[rev-vdW-DF2] reaction Al(CH3)2Cl* → Al(CH3)Cl* + CH3* on Al-terminated γ-TiAl(110) precovered with 4.4 N(CH3)2 per nm², supercell area of 1.37 nm²: d(Al–C) at the transition state for the bond being cleaved = 2.60 Å, rigid-slab imaginary frequency at the first-order saddle point, given as a positive number = 63 cm^-1, Q_ads^TS (Bader, net) = -1.25 e, zero-point energy correction to the forward activation energy = 0.04 eV